We ran r²SCAN on RhSiP3 (P21) and found that its calculated density is 4.66 g/cc, its cohesive energy is 4.49 eV/atom and its total DOS at the Fermi energy is 0.265 per eV per atom.
When Na3Sn (Immm) is calculated with r²SCAN, the calculated density is 2.83 g/cc, the energy relative to the most stable decomposition products is 36 meV/atom, the cohesive energy is 1.81 eV/atom and the total DOS at the Fermi energy is 0.32 per eV per atom.
We ran r2SCAN+rVV10 on Na2O2 (Pa-3) and found that its calculated density is 2.44 g/cc, its energy relative to the most stable decomposition products is 74 meV/atom and its cohesive energy is 3.15 eV/atom. In experiments on Na2O2 (P-62m), the density is 2.55 g/cm³ (293 K).
When the barium lanthanum selenide BaLa$_{2}$Se$_{4}$ (I$\bar{4}$2d) is calculated with r2SCAN+rVV10, the calculated density is 6.13 g/cc, the energy relative to the most stable decomposition products is -11 meV/atom and the cohesive energy is 5.45 eV/atom.
When SrPd2Si2 (P4/nmm) is calculated with PBEsol, the calculated density is 6.56 g/cc and the total DOS at the Fermi energy is 0.46 per eV per atom.
We ran r²SCAN on ilmenite-type TiSnO$_{3}$ (R$\bar{3}$) and found that its calculated density is 4.43 g/cc, its energy relative to the most stable decomposition products is 11 meV/atom and its cohesive energy is 5.84 eV/atom.
We ran r²SCAN on NaAuSn intermetallic (Pnma) and found that its calculated density is 8.04 g/cc, its energy relative to the most stable decomposition products is -36 meV/atom, its cohesive energy is 2.97 eV/atom and its total DOS at the Fermi energy is 0.23 per eV per atom.
We ran r2SCAN+rVV10 on ThZr$_{3}$ intermetallic (Pm$\bar{3}$m) and found that its calculated density is 8.41 g/cc, its energy relative to the most stable decomposition products is 88 meV/atom, its cohesive energy is 5.99 eV/atom and its total DOS at the Fermi energy is 1.15 per eV per atom.